Calculated properties

compound  space group  theory  remark  formation energy [eV/atom]
GaIn₂P₃  P3m1, No. 156  GGA-PBEsol  -  -0.25
GaInN₅Sc₃  R3m, No. 160  revTPSS  doubtful: it includes the strain energy of another functional's geometry  -1.15